Computed values

MACE-MPA-0 (machine-learned potential) run on Na6O2ClBr (Cmmm) (remark: doubtful) finished: ΔHf = -1.52 eV/atom
HSE06 run on In3Ga2As3Sb2 (I-4m2), -1.6% [100] uniaxial strain finished: calculated direct band gap = 0.214 eV
r2SCAN run on SrMgO4 (C2) finished: strong-absorption edge at α = 10 × 10⁴ cm⁻¹ = 4.071 eV, optical reflectivity at a wavelength of 589 nm = 8.853 %, RI at 589 nm = 1.847, 589 nm extinction coefficient = 0.000, RI at 193 nm = 1.992, 193 nm extinction coefficient = 0.136
MACE-MPA-0 (machine-learned potential) run on CoNi5Si3 (Amm2) finished: bulk modulus B0 = 194 GPa
TASK run on CeZrSbO6 (P312) finished: max. atomic spin moment ms = 0.984 μ_B
r2SCAN run on ZrNi8 (I4/mmm), FM finished: calculated electronic band gap = 0.00 eV
PET-OMAD-S (machine-learned potential) run on Cd4SSe2Te (P2/m) finished: Hill shear modulus = 27.81 GPa, VRH Young's modulus = 72.58 GPa, Poisson's ratio from the Hill-averaged bulk and shear moduli = 0.305, longitudinal sound velocity vl (polycrystalline) = 3.776 km s⁻¹, polycrystalline transverse sound velocity = 2.000 km s⁻¹, ΘD (elastic) = 234.3 K
MACE-MPA-0 (machine-learned potential) run on LuAg2O4 (I4_1/a) finished: mean atomic volume = 12.3 Å3/atom